trigonal WMo$_{2}$ intermetallic (space group P$\bar{3}$m1), Cr$_{\mathrm{W}}$, 25% Cr by PBEsol → DOS near E$_{F}$ (about ±0.4 eV) 0.672 states/eV per atom
TaMoS4 (space group P-6m2) by r²SCAN (remark: doubtful) → DOS near E$_{F}$ (about ±0.4 eV) 0.328 states/eV per atom
TaV4Mo (space group F-43m), Nb substituting for V, 1 in 16 by rev-vdW-DF2 (remark: doubtful: the average over energy may be far from the value at the Fermi level itself, and can even change the other way) → DOS near E$_{F}$ (about ±0.4 eV) 0.704 states/eV per atom
rhombohedral aluminum hafnium zirconium carbide Al$_{4}$HfZrC$_{5}$ (space group R3m), V$_{\mathrm{Al}}^{0}$ (site 4 of 4), 33-atom cell by WC (remark: doubtful) → DOS near E$_{F}$ (about ±0.4 eV) 0.287 states/eV per atom
MoReS2Te2 (space group Imm2), neutral S vacancy (next to 2 Mo and 1 Re), 24-atom cell by PBEsol → DOS near E$_{F}$ (about ±0.4 eV) 0.420 states/eV per atom
triclinic zirconium tungsten molybdenum nitride Zr$_{3}$WMo$_{2}$N$_{6}$ (space group P1), Mo$_{\mathrm{Zr}}^{0}$ (site 2 of 3), 36-atom cell by PBEsol → DOS near E$_{F}$ (about ±0.4 eV) 0.307 states/eV per atom
rhombohedral RuCuAl$_{4}$ intermetallic (space group R$\bar{3}$m), Cu$_{\mathrm{Ru}}^{0}$, 24-atom cell by BLYP → DOS near E$_{F}$ (about ±0.4 eV) 0.391 states/eV per atom
rhombohedral Ni$_{4}$GeSi$_{3}$ (space group R3) by LDA → DOS near E$_{F}$ (about ±0.4 eV) 0.395 states/eV per atom
VWS4 (space group P-6m2), substitutional Sb on the W site (Sb_W), 1/4 substitution by PBE+D3(BJ) → DOS near E$_{F}$ (about ±0.4 eV) 0.428 states/eV per atom, degree of spin polarisation around E$_{F}$ -16.81 %, net μ$_{spin}$ per cell 2.702 Bohr magnetons, maximum atom-resolved spin moment 0.604 Bohr magnetons
thiospinel Co$_{2}$CuS$_{4}$ by r²SCAN → DOS near E$_{F}$ (about ±0.4 eV) 0.462 states/eV per atom, formation energy referenced to the Fd$\bar{3}$m phases of Co$_{3}$S$_{4}$ and Cu$_{3}$S$_{4}$ -170.2 meV/atom
rhombohedral TlPb intermetallic (space group R$\bar{3}$m) by PW91 → DOS near E$_{F}$ (about ±0.4 eV) 0.447 states/eV per atom
tetragonal Mn$_{2}$Pt$_{3}$Ni$_{3}$ intermetallic (space group P4mm) by PBEsol → DOS near E$_{F}$ (about ±0.4 eV) 0.922 states/eV per atom, degree of spin polarisation around E$_{F}$ 15.13 %, maximum atom-resolved spin moment 3.416 Bohr magnetons
trigonal Pd$_{3}$Ni$_{3}$GeSi$_{2}$ (space group P3), Bi$_{\mathrm{Si}}$ (next to 3 Ni and 6 Pd), 1 in 6 by PBE → DOS near E$_{F}$ (about ±0.4 eV) 0.269 states/eV per atom
Ta$_{2}$Sn$_{4}$S$_{10}$TeSe, nanosheet by PBE → DOS near E$_{F}$ (about ±0.4 eV) 0.217 states/eV per atom
hexagonal ZrCo$_{6}$Si$_{2}$Ge$_{4}$ (space group P$\bar{6}$m2) by WC (remark: doubtful: the average over energy may be far from the value at the Fermi level itself, and can even change the other way) → DOS near E$_{F}$ (about ±0.4 eV) 0.695 states/eV per atom
TiTaAl4 (space group Amm2) by PBEsol → DOS near E$_{F}$ (about ±0.4 eV) 0.439 states/eV per atom
tetragonal niobium boride Nb$_{3}$B$_{2}$ (space group P4/mbm) by PBEsol → DOS near E$_{F}$ (about ±0.4 eV) 0.321 states/eV per atom
hexagonal calcium copper phosphide CaCuP (space group P6$_{3}$/mmc), Pb$_{\mathrm{Cu}}$, 1 in 8 by optB88-vdW (remark: doubtful) → DOS near E$_{F}$ (about ±0.4 eV) 0.202 states/eV per atom
SnSi4C3Ge2 (space group P3m1), neutral Ge vacancy (4-fold site), 30-atom cell by r²SCAN → DOS near E$_{F}$ (about ±0.4 eV) 0.142 states/eV per atom
tetragonal Au$_{2}$Ag$_{3}$Cu$_{3}$ intermetallic (space group P4mm) by WC → DOS near E$_{F}$ (about ±0.4 eV) 0.259 states/eV per atom
TiNiSi2 (space group Pmm2) by PBEsol → DOS near E$_{F}$ (about ±0.4 eV) 0.528 states/eV per atom
rhombohedral HfZr$_{3}$CN$_{3}$ (space group R3m), O$_{\mathrm{N}}$ (site 2 of 3), 1 in 12 by r²SCAN → DOS near E$_{F}$ (about ±0.4 eV) 0.261 states/eV per atom
hexagonal molybdenum nitride MoN (space group P6$_{3}$/mmc) by r²SCAN → DOS near E$_{F}$ (about ±0.4 eV) 0.383 states/eV per atom
trigonal GeSi$_{3}$C$_{3}$Sn (space group P3m1), V$_{\mathrm{Si}}^{0}$ (next to 4 C), 32-atom cell by r²SCAN → DOS near E$_{F}$ (about ±0.4 eV) 0.161 states/eV per atom
copper telluride CuTe, nanosheet by PBE → DOS near E$_{F}$ (about ±0.4 eV) 0.371 states/eV per atom
Si2GeSn (space group P3m1) by LDA → DOS near E$_{F}$ (about ±0.4 eV) 0.108 states/eV per atom
trigonal palladium arsenide Pd$_{2}$As (space group P31m) by revTPSS → DOS near E$_{F}$ (about ±0.4 eV) 0.518 states/eV per atom
orthorhombic IrCu$_{2}$Al$_{3}$ intermetallic (space group Cmmm), Cu$_{\mathrm{Al}}^{0}$ (8-fold site), 24-atom cell by rSCAN → DOS near E$_{F}$ (about ±0.4 eV) 0.228 states/eV per atom
anatase IrO$_{2}$ (space group I4$_{1}$/amd), Ir$_{\mathrm{i}}^{0}$, 30-atom cell by PBEsol → DOS near E$_{F}$ (about ±0.4 eV) 0.440 states/eV per atom
rhombohedral Rh$_{4}$SbAs (space group R$\bar{3}$m), P$_{\mathrm{As}}$, 14.3% P by PBE → DOS near E$_{F}$ (about ±0.4 eV) 0.422 states/eV per atom
monoclinic Nb$_{4}$S$_{3}$Se$_{4}$Te (space group Cm) by LDA → DOS near E$_{F}$ (about ±0.4 eV) 0.726 states/eV per atom
tetragonal Mg$_{2}$AsH (space group P4/mmm) by PBE → DOS near E$_{F}$ (about ±0.4 eV) 0.067 states/eV per atom